Simulation summary

Calculations on Br3GeIn(10-11) surface (#148) (thickness t = 12.2 Å) with PBEsol yield an electron affinity of 3.53 eV. With optB88-vdW, we obtain for the neutral point defect Se_i in ordered PtS0.5SeTe0.5 (#6) (pure-element reservoirs, 24-atom supercell) (remark: doubtful: it includes the strain energy of another functional's geometry) a formation energy of 2.92 eV. With PBEsol, we obtain for ordered Ba0.5Sr0.5(001) surface (#227) (thickness t = 9.6 Å) a work function of 2.45 eV. Calculations on Co9TiVW (#160) with MS-B86bl (remark: doubtful: it includes the strain energy of another functional's geometry) yield a formation energy of -0.16 eV/atom. Calculations on the (0001) surface of Ca3Mg4 (P63/m) (13.6 Å film) with r2SCAN yield a surface energy of 0.56 J/m2. Calculations on the neutral point defect v_Mg (next to 1 In and 11 Mg) in InMg8 (#139) (27-atom cell, Mg-rich growth conditions) with BLYP (remark: doubtful: it includes the strain energy of another functional's geometry) yield a formation energy of 0.45 eV. With LDA, we obtain for the neutral point defect H_i in AsBBa2Pd6 (#12) (supercell size: 30 atoms) a density of states within about 0.4 eV of the Fermi level of 0.490 states/eV per atom. With SevenNet-l3i5 (machine-learned potential), we obtain for Hf2N6YZr3(100) surface (#12) (thickness t = 6.9 Å) a surface energy of 1.41 J/m2. Calculations on vanadium substituting for Mo (site 2 of 2) in Ca3MoO6 (#148) (1/4 substitution) with r2SCAN yield a substitution energy of 1.64 eV. Calculations on Ni2RhZn3(101) surface (#123) (thickness t = 11.0 Å) with r2SCAN yield a density of states within about 0.2 eV of the Fermi level of 0.475 states/eV per atom. Calculations on LaSSeY(11-20) surface (#160) (thickness t = 12.1 Å) with mBEEF yield a work function of 2.46 eV. Calculations on a sheet of orthorhombic SiAs2 (Pbam) (1 layer) with GW (G0W0@r²SCAN) yield a theoretical band gap of 2.60 eV.